Simulation summary

solid Zn2(C9H18NO)2(Et)2 (C9H18NO has SMILES CC1(C)CCCC(C)(C)N1[O-]) (molecular crystal, P-1 symmetry, 1 formula unit per primitive cell, ordered stand-in for a disordered structure) was studied in rev-vdW-DF2, where its density equals 1.342 g/cm³ and its lowest optical phonon wavenumber at Γ equals 25 cm-1. Within DFT (PBEsol), randomly placed Rh atoms on Ta sites in Ta (Im-3m) (3.0 per 100 lattice sites) is found to have a density of 17.1 g/cm³ and a volume change from the perfect crystal with as many sites (uncertain by 0.5 points or more) of -0.8 %. Ge randomly substituted for Al in copper dialuminide (CuAl$_{2}$) (I4/mcm) (Al-site fraction 4%, overall site fraction 2.9/100) was studied in DFT (PBEsol), where its density equals 4.63 g/cm³ and its volume change from the perfect crystal with as many sites (uncertain by 0.5 points or more) equals 0.1 %. Within rev-vdW-DF2, solid Fe(C17H29)(C17H23) (C17H29 has SMILES CC(C)(C)c1cc(C(C)(C)C)[c-](C(C)(C)C)c1, C17H23 has SMILES CC(C)(C)c1c[c-](C(C)(C)C)c2ccccc12) (molecular crystal in the P21/c structure, primitive cell of 4 formula units) is found to have a density of 1.190 g/cm³ and a lattice constant along the unique axis of 15.102 Å. solid Li2(C10H18N3)2 (C10H18N3 has SMILES CN(C)Cc1ccc(CN(C)C)[n-]1) (molecular crystal in the P21/c structure, primitive cell of 4 formula units) was studied in rev-vdW-DF2, where its density equals 1.091 g/cm³ and its lattice constant along the unique axis equals 9.690 Å. Randomly placed Ti atoms on Mo sites in Mo (Im-3m) (12.0 per 100 lattice sites) was studied in DFT (PBEsol), where its density equals 9.85 g/cm³ and its volume change from the perfect crystal with as many sites (uncertain by 0.5 points or more) equals -0.1 %. the monoclinic P21/c structure of ZrO$_{2}$ doped with aluminum on 12.5% of the cation sites, compensated by vacancies on 3.12% of the O sites, the dopants being clustered on neighbouring sites (fully relaxed Zr$_{28}$Al$_{4}$O$_{62}$ supercell) was studied in r²SCAN+rVV10, where its density equals 5.540 g/cm³ and its effective polar phonon frequency equals 349 cm-1. Within DFT (PBEsol), randomly placed Ge atoms on Rh sites in Rh (Fm-3m) (5.8 per 100 lattice sites) is found to have a density of 12.4 g/cm³ and a volume change from the perfect crystal with as many sites (uncertain by 0.5 points or more) of 0.3 %. a-InSnZnO_x (In:Sn:Zn = 3:1:2) was studied in r2SCAN meta-GGA (remark: a learned potential made the glass; this method missed its lab check), where its density equals 6.55 g/cm³. solid Cd(C6H12N2)(Me)2 (C6H12N2 has SMILES C1CN2CCN1CC2) (molecular crystal, space group Pnma, Z = 4) was studied in rev-vdW-DF2, where its density equals 1.685 g/cm³, its shortest lattice constant equals 6.651 Å, its middle lattice constant equals 12.244 Å and its longest lattice constant equals 12.325 Å. Within rev-vdW-DF2, solid Cr(C8H11)2 (C8H11 has SMILES CC1(C)C=C[CH-]C=C1) (molecular crystal, space group P212121, 4 formula units per primitive cell) is found to have a density of 1.296 g/cm³, a shortest lattice constant of 7.499 Å, a middle lattice constant of 9.137 Å and a longest lattice constant of 19.928 Å. ZrO$_{2}$:(Ge,Ce) in the polar Pca2₁ phase, on 6.25% and 6.25% of cation sites respectively (zero stress, one Zr$_{28}$Ge$_{2}$Ce$_{2}$O$_{64}$ special quasirandom structure (SQS)) was studied in r²SCAN+rVV10, where its density equals 6.053 g/cm³ and its effective polar phonon frequency equals 259 cm-1. Al randomly substituted for Si in titanium disilicide (TiSi$_{2}$) (Fddd) (Si-site fraction 18%, overall site fraction 11.9/100) was studied in DFT (PBEsol), where its density equals 4.03 g/cm³ and its volume change from the perfect crystal with as many sites (uncertain by 0.5 points or more) equals 3.3 %. Within r²SCAN+rVV10, tetragonal (P42/nmc) HfO2 with Al on 3.12% of the cation sites and P on 3.12% of the cation sites (stress-free, one quasi-random Hf30AlPO64 cell) (remark: the tetragonal cell is distorted, and is tetragonal only on average) is found to have a density of 10.159 g/cm³ and an effective polar phonon frequency of 219 cm-1. solid Tl(acac) (molecular crystal, space group Iba2, 4 formula units per primitive cell) was studied in rev-vdW-DF2, where its density equals 3.240 g/cm³, its shortest lattice constant equals 5.473 Å, its middle lattice constant equals 11.028 Å, its longest lattice constant equals 20.618 Å and its lowest optical phonon wavenumber at Γ equals 25 cm-1. Within r²SCAN+rVV10, (Al, V)-codoped t-ZrO$_{2}$ (P42/nmc) with dopants on 3.12% and 3.12% of cation sites, respectively (zero stress, one Zr$_{30}$AlVO$_{64}$ special quasirandom structure (SQS)) is found to have a density of 5.955 g/cm³ and an effective polar phonon frequency of 221 cm-1. Within DFT (PBEsol), disorder due to antisite defects in ruthenium monoaluminide (RuAl) (Pm-3m) (LRO parameter η = 0.51 (η = 1 perfectly ordered, η = 0 random), spins initialized parallel) (remark: relaxed without spin) is found to have a density of 7.80 g/cm³ and a volume change from the perfect crystal with as many sites (uncertain by 0.5 points or more) of 3.4 %. (Al, W)-codoped t-HfO$_{2}$ (P42/nmc) with dopants on 6.25% and 3.12% of cation sites, respectively (zero stress, one Hf$_{29}$Al$_{2}$WO$_{64}$ special quasirandom structure (SQS)) was studied in r²SCAN+rVV10 (remark: the tetragonal cell is distorted, and is tetragonal only on average), where its density equals 10.103 g/cm³ and its effective polar phonon frequency equals 259 cm-1. Randomly distributed O interstitials in trimolybdenum silicide (Mo$_{3}$Si) (Pm-3n) (3.1 defects per 100 lattice sites) was studied in DFT (PBEsol) (remark: the interstitials may not be on their most stable site), where its density equals 9.07 g/cm³ and its volume change from the perfect crystal with as many sites (uncertain by 0.5 points or more) equals 2.1 %. W randomly substituted for Al in aluminium (Al) (Fm-3m) (2.9 defects per 100 lattice sites) was studied in DFT (PBEsol), where its density equals 3.26 g/cm³ and its volume change from the perfect crystal with as many sites (uncertain by 0.5 points or more) equals -1.0 %. Randomly placed Al vacancies in Ni5Al3 (Cmmm) (6.2 per 100 lattice sites, or 17% of the Al sites, begun with parallel moments) was studied in DFT (PBEsol), where its density equals 6.91 g/cm³ and its volume change from the perfect crystal with as many sites (uncertain by 0.5 points or more) equals -3.8 %. Within r²SCAN+rVV10, HfO$_{2}$:(Mg,W) in the polar Pca2₁ phase, on 3.12% and 3.12% of cation sites respectively (zero stress, one Hf$_{30}$MgWO$_{64}$ special quasirandom structure (SQS)) is found to have a density of 10.364 g/cm³ and an effective polar phonon frequency of 307 cm-1. Within rev-vdW-DF2, solid Ga2(C5H10N)2(Me)4 (C5H10N has SMILES [NH-]C1CCCC1) (molecular crystal, space group P21, hypothetical packing copied from the Al analogue) is found to have a density of 1.430 g/cm³, a lattice constant along the unique axis of 12.056 Å and a lowest optical phonon wavenumber at Γ of 15 cm-1. solid Fe(C8H18N3)2(tmeda) (C8H18N3 has SMILES CC(C)(C)N=N[N-]C(C)(C)C) (molecular crystal in the C2/c structure, primitive cell of 2 formula units) was studied in rev-vdW-DF2, where its density equals 1.155 g/cm³ and its lattice constant along the unique axis equals 16.579 Å.